Computed values

At the PBEsol ΔSCF on r2SCAN geometries level, a vacancy–Cl defect pair (Va_{Si}–Cl_{C}) in 4H-SiC (4H polytype, charge -1, on the Si site with 4 C at 1.88 to 1.89 Å and the C site with 4 Si at 1.88 to 1.90 Å, atom: Cl with 3 Si at 2.26 to 2.30 Å, part of the defect) (remark: such values missed their lab check, which had only other elements) shows a core-level Cl 2p binding-energy shift (relative to Cl on C's site at charge +3) of -2.17 eV.